Computed values

[BEEF-vdW] ScNiAlN [P4/nmm], (101) surface, 9.4 Å film: DOS within ~0.2 eV of EF = 0.496 states/eV per atom
[r2SCAN+D3(BJ)] La2Cu2O5 (lanthanum copper oxide) [Pbam], (010) surface plane, 5.2 Å thick layer: DOS within ~0.2 eV of EF = 0.304 states/eV per atom
[DFT (r2SCAN)] intermetallic NbW8 [I4/mmm], (100) surface plane, 9.5 Å thick layer: DOS within ~0.2 eV of EF = 0.660 states/eV per atom
[vdW-DF-cx] intermetallic Ti4Fe [I4/m], (100) surface plane, 14.1 Å thick layer: DOS within ~0.2 eV of EF = 1.258 states/eV per atom
[r2SCAN+SOC] Mg6PtAg2 [P-3m1], (10-11) surface, 3.7 Å film (remark: doubtful): DOS within ~0.2 eV of EF = 0.463 states/eV per atom
[DFT (PBEsol)] intermetallic SrAg2Bi2 [P4/nmm], (100) surface plane, 4.7 Å thick layer: DOS within ~0.2 eV of EF = 0.309 states/eV per atom
[optB88-vdW] ZrV2Te6 (zirconium vanadium telluride) [C2/m]: DOS within ~0.2 eV of EF = 0.696 states/eV per atom, spin polarisation near the Fermi level = 62.52 %, maximum atom-resolved spin moment = 1.510 μB
[r2SCAN+rVV10] TaWCr2 [Fm-3m], (110) surface, 8.6 Å film: DOS within ~0.2 eV of EF = 0.881 states/eV per atom
[DFT (PBEsol)] intermetallic La2Ni2In [P4/mbm]: DOS within ~0.2 eV of EF = 0.657 states/eV per atom
[DFT (PBEsol)] intermetallic V2Mo, (110) thin film, ~11 Å thick: DOS within ~0.2 eV of EF = 1.058 states/eV per atom
[DFT (PBEsol)] intermetallic Mg3Y2Au4, (10-10) thin film, approximately 8 Å thick, indexed in the ordered unit cell, with Pd on the outermost Au sites: DOS within ~0.2 eV of EF = 0.553 states/eV per atom
[DFT (LDA)] La4YSe5 (lanthanum yttrium selenide) [I4/mmm]: DOS within ~0.2 eV of EF = 0.537 states/eV per atom
[DFT (LDA)] NiSi2 [Fm-3m]: DOS within ~0.2 eV of EF = 0.296 states/eV per atom, average vF = 6.778 10⁵ m/s
[DFT (r2SCAN)] Sc2S (scandium sulfide) [P6_3/mmc], (10-10) surface plane, 5.9 Å thick layer: DOS within ~0.2 eV of EF = 1.088 states/eV per atom
[HSE06+D3(BJ)] OsOF3 [Cmcm], ultrathin sheet, number of layers: 2 (remark: doubtful): DOS within ~0.2 eV of EF = 0.117 states/eV per atom
[r2SCAN+rVV10] intermetallic LaCoAl [Pbcm], (100) surface plane, 16.7 Å thick layer: DOS within ~0.2 eV of EF = 0.718 states/eV per atom
[TM] Hf2Ni4ZnIn, (10-10) film, about 7 Å thick, with Pt for the outermost Ni: DOS within ~0.2 eV of EF = 0.748 states/eV per atom
[DFT (PBEsol)] SrCu3Ge2 [C2/m], (100) surface, 7.1 Å film (remark: doubtful): DOS within ~0.2 eV of EF = 0.500 states/eV per atom
[DFT (PBEsol)] intermetallic TiTa2Ru4Al, (110) thin film, approx. thickness 9 Å, Ag instead of the outermost Al: DOS within ~0.2 eV of EF = 0.645 states/eV per atom
[DFT (r2SCAN)] intermetallic La2Zr3Zn2 [R3m], (11-20) surface plane, 7.6 Å thick layer: DOS within ~0.2 eV of EF = 1.105 states/eV per atom
[DFT (PBEsol)] TiCoNi2Al2 [Cmmm]: DOS within ~0.2 eV of EF = 0.552 states/eV per atom, polycrystalline shear modulus in the Voigt-Reuss-Hill approximation = 74.38 GPa, polycrystalline Young's modulus (Hill) = 196.1 GPa, polycrystalline Poisson's ratio ν (Hill average) = 0.318, polycrystalline longitudinal sound velocity = 6.606 km s⁻¹, transverse sound velocity vt of the polycrystalline aggregate = 3.410 km s⁻¹
[DFT (r2SCAN)] CrB-type NbB [Cmcm], (100) surface, 8.2 Å film: DOS within ~0.2 eV of EF = 0.524 states/eV per atom
[PBEsol+D3(BJ)] La3B2N4, (100) thin film, approx. thickness 7 Å, Ce instead of the outermost La: DOS within ~0.2 eV of EF = 0.690 states/eV per atom, spin polarisation near the Fermi level = 52.12 %, maximum atom-resolved spin moment = 0.319 μB
[OFR2] ordered CaGa1.5Al0.5 [Cm]: DOS within ~0.2 eV of EF = 0.320 states/eV per atom